r²SCAN+SOC run on trigonal ordered Hf0.25Zr0.75P (P3m1) finished: DOS within ~0.4 eV of E_F = 0.289 states/eV per atom
DFT-PBEsol run on cubic ErPd3S4 (Pm-3n), neutral palladium self-interstitial, 32-atom cell finished: DOS within ~0.4 eV of E_F = 0.744 states/eV per atom, spin polarisation in the vicinity of the Fermi level = -68.03 %, total magnetic moment per cell = 10.09 μ_B, largest single-site spin moment (m_max) = 2.534 μ_B
DFT-PBEsol run on D019 WCo3 (P6_3/mmc), rhenium dopant on a tungsten site, 1 in 6 finished: DOS within ~0.4 eV of E_F = 0.868 states/eV per atom, spin polarisation in the vicinity of the Fermi level = -2.30 %, total magnetic moment per cell = 4.378 μ_B, largest single-site spin moment (m_max) = 0.303 μ_B
vdW-DF-cx run on orthorhombic Si5C (Cmc2_1), oxygen dopant on a carbon site, 1 in 6 finished: DOS within ~0.4 eV of E_F = 0.109 states/eV per atom
HSE03 run on orthorhombic Mg5Y6Bi (Immm) finished: DOS within ~0.4 eV of E_F = 0.678 states/eV per atom
vdW-DF3-opt1 run on CaMgCu (P4/nmm) finished: DOS within ~0.4 eV of E_F = 0.594 states/eV per atom
HSE12s run on tetragonal NbPd12Al3 (P4/mmm), zinc dopant on a palladium site (site 2 of 5), 8.33% Zn finished: DOS within ~0.4 eV of E_F = 0.173 states/eV per atom
DFT (LDA) run on cubic PuIr2 (Fd-3m) finished: DOS within ~0.4 eV of E_F = 2.163 states/eV per atom, spin polarisation in the vicinity of the Fermi level = 70.65 %, largest single-site spin moment (m_max) = 4.706 μ_B
r²SCAN-L run on tetragonal Ca2MgCu4Si3 (P-4m2) finished: DOS within ~0.4 eV of E_F = 0.390 states/eV per atom
DFT-r2SCAN run on ZrCuSi (Pnma), Mn substituting for Cu, 1 in 8 finished: DOS within ~0.4 eV of E_F = 0.456 states/eV per atom
DFT-PBEsol run on rhombohedral YPt2Al (R-3m), neutral aluminum-on-platinum antisite, 32-atom cell finished: DOS within ~0.4 eV of E_F = 0.462 states/eV per atom
r²SCAN-L run on tetragonal CeRu2P2 (I4/mmm), neutral missing ruthenium atom, 25-atom cell finished: DOS within ~0.4 eV of E_F = 1.218 states/eV per atom
DFT (LDA) run on Ir5Rh3 (Cmmm) finished: DOS within ~0.4 eV of E_F = 1.096 states/eV per atom
r²SCAN+rVV10 run on LaCoGeN (P4/nmm) finished: DOS within ~0.4 eV of E_F = 0.435 states/eV per atom
DFT-PBEsol run on tetragonal BaZn2Sb2 (I4/mmm) finished: DOS within ~0.4 eV of E_F = 0.174 states/eV per atom
DFT-PBEsol run on orthorhombic Sr3PbCu2O4F4 (Amm2) finished: DOS within ~0.4 eV of E_F = 0.170 states/eV per atom, ΔE_mix vs. I4/mmm Sr2CuO2F2 and I4/mmm Pb2CuO2F2 = -5.577 meV atom⁻¹
DFT-r2SCAN run on triclinic Ge15C (P1) finished: DOS within ~0.4 eV of E_F = 0.059 states/eV per atom
DFT-r2SCAN run on trigonal PtBi2 (P-3m1), antimony dopant on a bismuth site, 8.33% Sb finished: DOS within ~0.4 eV of E_F = 0.530 states/eV per atom
DFT-PBEsol run on hexagonal Nb2Mo2AlC3 (P6_3/mmc) finished: DOS within ~0.4 eV of E_F = 0.466 states/eV per atom
DFT (LDA) run on tetragonal Pd14SnSb (P4/mmm) finished: DOS within ~0.4 eV of E_F = 1.050 states/eV per atom
DFT-PBEsol run on orthorhombic Zr3AlO (Cmcm), neutral aluminum self-interstitial, 30-atom cell finished: DOS within ~0.4 eV of E_F = 0.602 states/eV per atom
SCAN+rVV10 run on hexagonal InVSe2 (P-6m2), cadmium dopant on an indium site, 1 in 9 finished: DOS within ~0.4 eV of E_F = 0.549 states/eV per atom
DFT-r2SCAN run on orthorhombic Ge3C2 (Imm2) finished: DOS within ~0.4 eV of E_F = 0.050 states/eV per atom
DFT-PBEsol run on orthorhombic BaEu2NiO5 (Immm), rubidium dopant on a barium site, 1 in 4 finished: DOS within ~0.4 eV of E_F = 1.551 states/eV per atom, spin polarisation in the vicinity of the Fermi level = 91.72 %, total magnetic moment per cell = 52.6 μ_B, largest single-site spin moment (m_max) = 6.209 μ_B